First-principles data

Within DFT (r2SCAN), Y3N2 (R-3m) (remark: the magnetic order is undecided) is found to have a net magnetic moment μ of 0.03 μB/atom.

Within hybrid DFT (HSE06), AlCsS2 (I4/mcm, tetragonal) is found to have a computed smallest direct gap of 4.48 eV.

Li2Mg3Si2 (R-3m, rhombohedral) was studied in hybrid DFT (HSE06), where its computed Eg equals 0.00 eV.

Within DFT-PBEsol, Al2Ir3Ti3 (P4/mmm, tetragonal) is found to have a net magnetic moment μ of 0.00 μB/atom.

Ba6Au3In (Amm2) was studied in DFT (r2SCAN), where its modulus of elasticity in shear equals 6 GPa and its Young's modulus equals 18 GPa.

Within r2SCAN+rVV10, a (001) slab of BRb3S3 (P21/c, monoclinic) is found to have a surface energy of 0.32 J m-2.

Within DD-r2SCANH with spin-orbit coupling, Ca2GaS5Sb (Pnma, orthorhombic) is found to have a lowest direct band-to-band transition energy minus band gap in DD-r2SCANH of 0.12 eV.

ordered HgGe0.5Si0.5As2 (I-4, tetragonal) was studied in hybrid DFT (HSE06), where its computed smallest direct gap equals 0.08 eV.